When the elementary step AlClI2* + * → AlI2* + Cl* on Al3Ti(110) with Al termination is calculated with harmonic transition-state theory on r2SCAN+rVV10//rev-vdW-DF2 (remark: the same calculation in rev-vdW-DF2 missed its lab check on barriers), the log10 of the forward rate constant in s⁻¹ at 200 °C is 10.6, the log10 of the forward rate constant in s⁻¹ at 300 °C is 11.0, the log10 of the forward rate constant in s⁻¹ at 400 °C is 11.2, the base-10 logarithm of the per-site reverse rate constant in s⁻¹ at 300 °C and unit coverages is 11.6 and the log10 γ at 300 °C, γ = reaction probability per gas-surface collision is 0.0.

We ran HSE06 on r2SCAN+rVV10 geometries on h-BN-like GaN with 8.33% Sc substitution on the cation sublattice, layers constrained to be planar (clamped to the wurtzite phase's (0001) plane at +2% biaxial strain, one quasi-random Ga44Sc4N48 cell) (remark: not checked against measurements) and found that its energy above the wurtzite film is 421.5 meV per formula unit.